Computed values

HSE06 (relaxed in HSE06) + transition-state theory with r²SCAN prefactors predicts that hydrogen interstitial (H_i) in a-In-Ga-Zn-O with In:Ga:Zn = 2:1:2 (161-atom cell, configuration 4) (remark: a learned potential made the glass; the activation energy is too high, to judge by measurements; corrected for the glass's own relaxation) has a log10 of the defect diffusion coefficient in cm²/s for charge state +1 at 100 °C of -17.6, a log10 of the defect diffusion coefficient in cm²/s for charge state +1 at 200 °C of -14.2, a log10 of the defect diffusion coefficient in cm²/s for charge state +1 at 300 °C of -12.0 and a log10 of the defect diffusion coefficient in cm²/s for charge state +1 at 400 °C of -10.5.
HSE06 + transition-state theory with r²SCAN prefactors predicts that interstitial H in amorphous In-Ga-Zn oxide (In:Ga:Zn = 2:1:3) (162-atom sample no. 4) (remark: a learned potential made the glass; the activation energy is too high, to judge by measurements; the highest saddle's energy is only estimated) has a log10 of the defect diffusion coefficient in cm²/s for charge state +1 at 100 °C of -17.9, a log10 of the defect diffusion coefficient in cm²/s for charge state +1 at 200 °C of -14.4, a log10 of the defect diffusion coefficient in cm²/s for charge state +1 at 300 °C of -12.1 and a log10 of the defect diffusion coefficient in cm²/s for charge state +1 at 400 °C of -10.5.
HSE06 + transition-state theory with r²SCAN prefactors predicts that interstitial hydrogen in amorphous gallium zinc oxide (Ga:Zn = 1:2) (156-atom cell, configuration 5) (remark: a learned potential made the glass; the activation energy is too high, to judge by measurements) has a log10 of the defect diffusion coefficient in cm²/s for charge state +1 at 100 °C of -20.3, a log10 of the defect diffusion coefficient in cm²/s for charge state +1 at 200 °C of -16.4, a log10 of the defect diffusion coefficient in cm²/s for charge state +1 at 300 °C of -13.8 and a log10 of the defect diffusion coefficient in cm²/s for charge state +1 at 400 °C of -12.0.
HSE06 + transition-state theory with r²SCAN prefactors predicts that oxygen vacancy (V_O) in amorphous indium gallium zinc oxide with In:Ga:Zn = 2:1:1 (171-atom cell, configuration 8) (remark: a learned potential made the glass; not checked against measurements) has a log10 of the defect diffusion coefficient in cm²/s for charge state +2 at 100 °C of -23.5, a log10 of the defect diffusion coefficient in cm²/s for charge state +2 at 200 °C of -19.0, a log10 of the defect diffusion coefficient in cm²/s for charge state +2 at 300 °C of -16.0 and a log10 of the defect diffusion coefficient in cm²/s for charge state +2 at 400 °C of -14.0.